Computed values

Within HSE06, interstitial oxygen in amorphous InGaZnO₄ (site-averaged) (remark: a learned potential made the glass; not checked against measurements, and a related check on crystals missed; the RPA puts such levels lower in energy) is found to have a transition level below conduction band (0/-2) of 1.01 eV. Within HISS, an N dangling bond (backed by two Si) near the interface of Si3N4 on Si(001) (0.0 Å into the Si from interface 2, total charge +1, reaction: among the atoms of N-H + H in a bond of the channel, a step that breaks Si-H and Si-H and forms Si-Si and N-H) (remark: one path at one site in one model; the reactants have a lower arrangement; the same calculation in HSE06 missed its lab check) is found to have a reaction energy (final less initial state) of -1.85 eV. S at a substitutional site in cubic diamond (C) (q = +1, 1 unpaired spin, defect density 1e20 cm⁻³, without phonon-carrier scattering) was studied in HSE06 (partly with r²SCAN force constants) + T-matrix and Boltzmann transport (remark: the same calculation in r2SCAN missed its lab check on dopants that give free carriers; leaves out scattering by the defect's spin or reorientation; from a small supercell, whose images affect the defect strongly; the force constants are rough), where its lattice thermal conductivity at 200 K equals 1250 W/(m K), its lattice thermal conductivity at 400 K equals 524 W/(m K) and its lattice thermal conductivity at 600 K equals 437 W/(m K). Within r²SCAN+rVV10, the reaction Mo(C6H6)2 → C12H11Mo* + H* (by C-H scission) at a full inhibitor layer of acetylacetone (enol) (bound by Hacac → C5H7O2* + ½ H2; 2.7 per nm²) on bare W(110) slab (surface cell area 1.48 nm²) (remark: not checked against measurements; a structure isn't fully relaxed) is found to have a reaction energy (from the separated reactants to the adsorbed products) of 1.98 eV. Ge on Te's site in ZnTe in F-43m was studied in DD-RSH-CAM, where its highest stable charge equals 1 e and its lowest stable charge equals -2 e. The reaction Si-N + CH3OH → Si-OCH3 + H-N of one molecule with one Si-N bond in a-SiCN:H with 39 at.% H (modeled as Si₃₆N₂₂C₂₈H₅₄) (lowest of all such bonds tested) was studied in PBE0-D3(BJ) on r²SCAN+rVV10 geometries (remark: the same calculation in r2SCAN+rVV10 missed its lab check on reaction energies; the glass is a bond-switching model), where its reaction energy (from the free gas and the empty glass, negative if favourable) equals -1.81 eV. Tricarbonyl(trimethylenemethane)ruthenium adsorbed on a full inhibitor layer of butylphosphonic acid (bound by BuPO3H2 + OH* → PC4H10O3* + H2O; 1.4 per nm²) on OH-terminated a-WO₃ (4.1 OH/nm²) as a model for tungsten native oxide (lateral cell area 1.46 nm², under 10 Pa of gas) was studied in transition-state theory on rev-vdW-DF2//r²SCAN+rVV10 (remark: not checked against measurements; one patch of a glass that a learned potential made; with estimated vibrations), where its log10 of the equilibrium fractional coverage by the intact molecule, ignoring reactions (250 °C) equals -8.4. an N dangling bond (backed by two Si) near the interface of Si3N4 on the polar faces of GaN (1.8 Å into the amorphous Si3N4 from interface 2, the N face, (000-1), of GaN against Si3N4, total charge 0, reaction: among the atoms of N• + H2, a step that breaks N-H and N-H and forms N-H) was studied in r²SCAN+rVV10 (remark: one path at one site in one model; the products have a lower arrangement; not checked against measurements), where its energy of the final state relative to the neutral dangling bond alone and H2 in the gas equals -0.12 eV. Within r²SCAN, the N dopant at the O site of amorphous In-Ga-O with cation ratio In:Ga = 1:1 (oxygen position formerly bound to gallium at 1.89, 1.92 and 2.20 Å and indium at 2.16 Å, Fermi level at the bottom of the conduction band, relative to half a molecule each of N₂ and O₂) (remark: a learned potential made the glass; not checked against measurements, and a related check on crystals missed; one site in one model; includes a lasting rearrangement of the glass) is found to have a formation energy (charge +1) of 5.61 eV. COH* → CO* + H* on the Si-terminated Mo₃Si(110) surface was studied in harmonic transition-state theory on RPBE//rev-vdW-DF2, where its log10 of the forward rate constant in s⁻¹ (200 °C) equals 9.6, its log10 of the forward rate constant in s⁻¹ (300 °C) equals 10.1, its log10 of the forward rate constant in s⁻¹ (400 °C) equals 10.5 and its log10 of the backward rate constant in s⁻¹ (300 °C, per site at unit coverages) equals -0.4. Off-center N on Si's site in PdSi in No. 62 was studied in LAK + defect scattering theory (remark: not checked against measurements), where its residual resistivity in the dilute limit (averaged over directions) equals 35.6 μΩ cm per at.%. Within optB88-vdW//r²SCAN+rVV10, the reaction O-H* + MoOCl4 → O-MoOCl3* + HCl at a full inhibitor layer of acetic acid (bound by AcOH + OH* → C2H3O2* + H2O; 5.4 per nm²), less one molecule per cell, on a-Al₂O₃ with an OH site density of 7.2 sites/nm² (surface cell area 1.11 nm²) (remark: not checked against measurements; a surface atom is drawn up, over an unknown barrier; an unconfirmed saddle; one patch of a glass that a learned potential made; the reference layer relaxed to a lower form; the slab has a lower form) is found to have a transition-state energy (relative to the separated reactants) of 0.77 eV, an activation barrier (from the adsorbed state) of 1.76 eV and a shift of the transition-state energy by the inhibitor (inhibited less uninhibited surface, each at its best site) of 1.97 eV.